| formula | symmetry | case | functional | remark | result |
|---|---|---|---|---|---|
| an extra O atom in amorphous TaB2 | - | in one cell, at the highest saddle of the easiest endless path, with nearby atoms Ta 1.86, Ta 1.95, B 2.19 Å away | DFT-r2SCAN | a learned potential made the glass | QTAIM charge on O -1.16 e; approximate partial volume of O 13.6 Å3; maximum host-atom displacement (B atom) 1.26 Å |
| reaction SiH2I2* → SiH2I* + I* on Si-terminated IrSi(011) (axes b < a < c) precovered with 8.3 I per nm² | - | 1.57 nm² surface supercell | RPBE//rev-vdW-DF2 | not checked against measurements; the layer rearranges into a higher form than its reference, and a lower one may exist; an adsorbed state may be short-lived | reaction energy at infinite separation of the adsorbed species 2.56 eV |
| bare GaP(110) surface | - | etch step COF2(g) → COF (on 1 P) + F (on 1 Ga) (COF2 breaking its C-F bond), surface unit cell of 1.25 nm² | HSE06-D3(BJ)//r2SCAN+rVV10 | not checked against measurements; the path starts from an adduct; the saddle covers only a later part of the step; the saddle covers only part of the step | backward reaction barrier 0.68 eV |
| molybdenum monocarbide (MoC) | P-6m2 | indium diffusion via vacancies, substitutional on the C site, paired with a C vacancy, chemical potentials limited by the elemental phases or spontaneous vacancy formation, competing compounds neglected | optB86b-vdW on r2SCAN geometries | the same calculation in r2SCAN missed its lab check; an upper bound; diffusion in real samples may be far faster | diffusion activation energy at the equilibrium vacancy concentration under Mo-rich conditions 3.73 eV; diffusion activation energy at the equilibrium vacancy concentration under C-rich conditions 4.18 eV |
| the transition state for diffusion of F into the Al-terminated γ-TiAl(110) surface | - | indices of the four-atom cell, the most weakly bound atom of an adsorbed layer of 4.4 F atoms/nm² (3 per cell), with the others left on the surface, between its most stable site up to 2.15 Å deep and that 2.15 to 5 Å deep | rev-vdW-DF2 | - | lower frequency of the two F modes orthogonal to the reaction coordinate in a rigid host 273 1/cm; ν⊥(F) (higher of two modes perpendicular to the path, fixed host) 480 1/cm |
| α-cristobalite SiO2(101) with 4.9 single silanols per nm² | - | etch step (*O)3Si(OH) + HF(g) + NH3(g) → (*O)3SiF + H2O(g) + NH3(g) (HF replacing OH, with NH3 as the proton's relay), 1.63 nm² cell | rev-vdW-DF2//r2SCAN+rVV10 | r2SCAN+rVV10 missed its lab check on barriers; a higher saddle may lie on the way; other bonds change too; the saddle covers only a later part of the step | forward activation barrier starting from the adsorbed reactant 1.24 eV; effective barrier including desorption, defined as the largest rise from any state to a later state 1.50 eV |
| wurtzite gallium(III) nitride | - | silicon–nitrogen complex (Si_Ga–N_i), charge +1, Cs symmetry, local vibrational mode: the highest of 11, mainly a stretch of N-N | DFT-r2SCAN | - | KE(defect N)/KE(mode) 0.56; mode kinetic energy fraction on N at 1.35 Å from the defect's N 0.42; angle of the mode eigenvector to the crystallographic c axis at the defect's nitrogen atom 36 ° |
| aqueous cleavage of the Si-P bond of SiH2(OH)-PH2 (a cluster model of phosphorus-doped silicon) by OH⁻ with N(CH3)4⁺ | - | 3 additional explicit water molecules, 1 M preassociated etchant, associative pathway | ωB97M-V/C-PCM//B3LYP-D4 | this method missed its lab check; in ωB97M-V/SMD it lies below a neighboring minimum, so is no barrier from that side | ΔG(isolated reactants → transition state 2) for cleavage of the Si–P bond at 25 °C -19.4 kJ mol⁻¹ |
| aqueous-phase Si-Si bond-breaking reaction of HF2⁻ with Si(OSiH3)(SiH3)2-SiH3 (a model compound for silicon underneath its native oxide layer) | - | 3 additional explicit water molecules, 1 M etchant, associative mechanism | r2SCAN-D4/SMD//B3LYP-D4 | this method missed its lab check; in ωB97M-V/SMD it lies below a neighboring minimum, so is no barrier from that side | G(TS2) − G(separated reactants) for the Si–Si bond-breaking step at 25 °C 78.2 kJ mol⁻¹; ΔG‡ of TS3 (step with 2 H transfers) with respect to the separated reactants at 25 °C 75.0 kJ mol⁻¹ |
| cubic indium sesquioxide | - | substitutional nickel impurity at the indium site, site In (S6), q = -1, 2 unpaired electrons, free-carrier scattering off, N_def = 1×10²⁰/cm³, T = 300 K, relaxation-time approximation | PBEsol (partly with r2SCAN force constants) + T-matrix and Boltzmann transport | the same calculation in r2SCAN missed its lab check on dopants that give free carriers; the defect's scattering is probably a little low; leaves out scattering by the defect's spin or reorientation | frequency below which phonons carry 50% of the heat 1.5 THz; mean free path below which phonons carry 50% of the heat 130 nm |
| O vacancy near an interface of the Hf0.5Zr0.5O2/SiO2/Si(001) stack | - | 0.9 Å into amorphous SiO2 from interface 2 = first SiO2/Hf0.5Zr0.5O2 boundary, 1 Si + 1 Zr coordinated site | HISS | one site in one model; shallow levels aren't counted; includes a wider rearrangement of the stack | defect charge stable across the Si bandgap 2 e |
| otherwise H-covered Si0.25Ge0.75(001)-2×1, strained to the lattice of Si (−3.0%) | - | reaction B2H6(g) → BH3* + BH3(g) (dissociative adsorption) at the two atoms of one dimer (bare Si and bare Si), 2.36 nm² cell | r2SCAN+rVV10 | one random arrangement of the alloy | ΔE_ZPE of adsorption, prior to reaction 0.03 eV; zero-point energy correction to the reaction energy from the separated reactants to the separated products -0.19 eV |